We ran r²SCAN on Ti3Ta2VN6 (space group Amm2) and found that its density of states within about 0.4 eV of the Fermi level is 0.437 states/eV per atom.

When As4Sn3 (space group P63/m) is calculated with PBE, the density of states within about 0.4 eV of the Fermi level is 0.289 states/eV per atom.

When Nb2Ru7Ta5 (space group P4/mmm) (+4.5% (001) biaxial strain, out-of-plane dimension fixed) is calculated with PBEsol, the density of states within about 0.4 eV of the Fermi level is 0.940 states/eV per atom and the mean in-plane stress, positive in tension is 19.45 GPa.

When MgMn2S4 (space group Fd-3m) is calculated with PBEsol, the density of states within about 0.4 eV of the Fermi level is 0.628 states/eV per atom, the spin polarisation near the Fermi level is -81.41 % and the largest spin moment on one atom is 1.979 μB.

We ran LDA on C6Si5Ta (space group P3m1) (-2.4% (11-20) biaxial strain) and found that its density of states within about 0.4 eV of the Fermi level is 0.181 states/eV per atom.

When Mn3O4 (space group Fd-3m) (P = 8 GPa) is calculated with rev-vdW-DF2 (remark: doubtful), the density of states within about 0.4 eV of the Fermi level is 0.609 states/eV per atom and the spin polarisation near the Fermi level is 62.61 %.

When Cu6Sn5 (space group C2/c) is calculated with LDA, the density of states within about 0.4 eV of the Fermi level is 0.316 states/eV per atom.

When Fe3La4O10 (space group I4/mmm) is calculated with PBEsol, the density of states within about 0.4 eV of the Fermi level is 0.459 states/eV per atom and the spin polarisation near the Fermi level is -59.99 %.

When Nb2O8TiW (space group Pm) ([001] axis strained uniaxially by -0.5%) is calculated with WC, the density of states within about 0.4 eV of the Fermi level is 0.472 states/eV per atom.

When PbSiCSn (space group P3m1) is calculated with LDA, the density of states within about 0.4 eV of the Fermi level is 0.366 states/eV per atom.

We ran PBEsol on NbO8V3 (space group Cmmm) and found that its density of states within about 0.4 eV of the Fermi level is 0.444 states/eV per atom, its spin polarisation near the Fermi level is 90.13 % and its largest spin moment on one atom is 1.310 μB.

We ran PBE on CGeTe4 (space group C2) (P = 3 GPa) and found that its density of states within about 0.4 eV of the Fermi level is 0.379 states/eV per atom.